Computed values

- Al2 Cd1 Hf1 O6 (space group P-3m1, #164): PBE unit cell dimension a 3.405 angstrom, unit cell dimension c 11.45 angstrom, density 6.365 g/cc, average distance from each atom to its closest neighbor 1.922 angstrom, minimum first-shell coordination distance d_min of Hf 2.127 angstrom, first-shell Hf bond distance (max.) 2.355 angstrom
- In1 P1, -1.5% uniaxial strain along [110]: HSE06@PBE calculated minimum vertical band gap 1.287 eV [experiment: unstrained In1 P1 (F-43m): band gap 1.34 eV (298 K)]
- Co (space group Fm-3m, #225): PBE B0 211 GPa [experiment: bulk modulus 187 GPa (fcc)]
- Ag1 Ga1 O4 Zn2 (space group P2/m, #10), +2.4% uniaxial strain along [001]: PET-OMat-S (machine-learned potential) elastic strain energy 2.361 meV/atom, axial stress under uniaxial loading (tensile positive) 2.793 GPa